1. O9Pr2Ta2 in C2/m: GGA-PBEsol mean distance from the Pr site to its 9 nearest neighbours 2.467 Å